Calculations on orthorhombic Cs2Hg2S3 (Amm2) with r²SCAN yield a V/N of 40 Å³ per atom.